Simulation summary

| crystal | symmetry | case | theory | remark | result | observed |
|---|---|---|---|---|---|---|
| T-phase (P42/nmc) ZrO₂ (112) film with 8 layers of metal ions and vacuum on both sides | - | indexed on a 3.6 × 3.6 × 5.2 Å cell, with 4 H2O taken up on each face per 37 Å² cell | r²SCAN on r²SCAN+rVV10 geometries | the same calculation in r2SCAN+rVV10 missed its lab check; it may have no barrier to the lower form; only metastable | surface formation energy (mean of both faces, relative to the crystal and free H2O at 0 K) -0.6 J m⁻²; [E(slab + n H₂O) − E(bare slab) − n E(H₂O)]/n -1.340 eV | - |
| freestanding (010)-oriented Hf₀.₅Zr₀.₅O₂ thin film 6 cation layers thick, cut from the ferroelectric orthorhombic Pca2_1 phase | - | polar axis c, Hf and Zr in alternate planes, in-plane lattice relaxed, with areas as cut, bare | r²SCAN on r²SCAN+rVV10 geometries | not checked against measurements | surface formation energy (mean of both faces) 1.9 J m⁻²; E − E(bulk monoclinic P21/c) 590.6 meV per cation; total energy of the corresponding bulk phase relative to the bulk m-phase (P21/c) 54.6 meV per cation; magnitude of the vacuum-level offset between the two faces 0.00 eV | - |
| T-phase (P42/nmc) HfO₂ (101) film with 5 layers of metal ions and vacuum on both sides | - | indexed on a 3.6 × 3.6 × 5.2 Å cell, 2×1 cell, bare | one-shot HSE06 on r²SCAN+rVV10 orbitals and geometries | not checked against measurements | surface formation energy (mean of both faces) 1.2 J m⁻²; E − E(bulk monoclinic P21/c) 490.8 meV per cation; total energy of the corresponding bulk phase relative to the bulk m-phase (P21/c) 155.5 meV per cation | - |
| IrSi | Pnma | (001) surface, outer planes as cut: Si/Si/Ir/Ir at depths of 0.0/0.8/1.7/2.3 Å, axes: 5.6 × 3.3 × 6.3 Å | r²SCAN+rVV10//rev-vdW-DF2 | not checked against measurements | surface formation energy (at mid-range chemical potentials) 2.8 J m⁻² | - |
| substrate-free alpha-Al₂O₃ film (R3̄c corundum) with (112̄0) orientation and 6 layers of cations | - | indexed on a 4.8 × 4.8 × 13.0 Å cell, at +2% biaxial strain, bare | PBEsol on r²SCAN+rVV10 geometries | not checked against measurements | surface formation energy (mean of both faces, relative to the equally strained crystal) 2.1 J m⁻²; energy relative to the bulk α (corundum, R-3c) phase without strain 424.1 meV per cation; energy of the equally strained crystal that it was cut from relative to the bulk α (corundum, R-3c) phase without strain 13.2 meV per cation; magnitude of the vacuum-level offset between the two faces 0.00 eV | - |
| PtSi (102) | Pnma | outer planes as cut: Pt/Si/Pt/Si at depths of 0.0/0.6/0.7/1.0 Å, axes: 5.7 × 3.6 × 6.0 Å | RPBE//rev-vdW-DF2 | not checked against measurements | surface formation energy 1.3 J m⁻² | - |
| VSi₂ (112̄2) | P6₂22 | outer planes as cut: VSi2/VSi2/VSi/Si at depths of 0.0/0.3/1.5/1.6 Å | rev-vdW-DF2 | not checked against measurements | surface formation energy 2.4 J m⁻² | - |
| Rh (111) | Fm3̄m | unreconstructed | RPBE on rescaled PBEsol geometries | not checked against measurements | surface formation energy 1.8 J m⁻² | - |
| RuAl | Pm3̄m | (2 1̄ 1) face, unreconstructed, vicinal to Al-ended (100), third lowest-energy edge termination in PBEsol at midway chemical potentials, whose least coordinated atom is Ru with 8 neighbours, with 1 fewer Al atom per period than the crystal and its terraces would have | LDA on rescaled PBEsol geometries | not checked against measurements | surface formation energy (chemical potentials midway between the pure elements' limits) 3.0 J m⁻² | - |
| Cu (111) | Fm3̄m | unreconstructed | RPBE on rescaled PBEsol geometries | not checked against measurements | surface formation energy 1.1 J m⁻² | Cu (Fm-3m): mean surface energy = 1.67 J/m² (solid-vapour, used for boundary data at 1065 C) |
| Ni₂Si (012) | Pnma | outer planes as cut: Ni/Ni/Ni/Ni at depths of 0.0/0.1/0.5/0.6 Å, axes: 5.0 × 3.7 × 7.0 Å | r²SCAN+rVV10//rev-vdW-DF2 | not checked against measurements | surface formation energy (at mid-range chemical potentials) 2.9 J m⁻² | - |
| PdAl (110) | P2₁3 | outer planes as cut: Pd/Pd/AlPd/Al at depths of 0.0/0.3/1.0/1.7 Å | r²SCAN+rVV10//rev-vdW-DF2 | not checked against measurements | surface formation energy (at mid-range chemical potentials) 2.3 J m⁻² | - |
| a free-standing (100) film of 3 cation layers cut from brookite (Pbca) TiO2 | - | indexed on a 9.2 × 5.4 × 5.1 Å cell, bare | r²SCAN+rVV10 | not checked against measurements | surface formation energy (mean of both faces) 1.4 J m⁻²; magnitude of the vacuum-level offset between the two faces 0.18 eV | - |
| a free-standing (100) film of 7 cation layers cut from body-centred tetragonal (P42/mnm) AlN | - | indexed on a 5.3 × 5.3 × 3.1 Å cell, bare | r²SCAN+rVV10 | not checked against measurements | surface formation energy (mean of both faces) 1.9 J m⁻²; formation energy E_f with respect to bulk wurtzite (P63mc) 353.8 meV per cation; energy of the crystal that it was cut from relative to the bulk wurtzite (P63mc) phase 71.5 meV per cation; magnitude of the vacuum-level offset between the two faces 0.00 eV | - |
| Rh2Si | Pnma | (102) surface, outer planes as cut: Rh/Rh/Rh/Rh at depths of 0.0/0.5/0.9/1.1 Å, axes: 5.5 × 3.9 × 7.4 Å | RPBE//rev-vdW-DF2 | not checked against measurements | surface formation energy (at mid-range chemical potentials) 2.5 J m⁻² | - |
| Ni₂Al₃ (101̄0) | P3̄m1 | outer planes as cut: AlNi/AlNi/Al/AlNi at depths of 0.0/1.2/2.3/3.5 Å, axes: 4.0 × 4.0 × 4.9 Å | optB88-vdW//rev-vdW-DF2 | not checked against measurements | surface formation energy (at mid-range chemical potentials) 2.1 J m⁻² | - |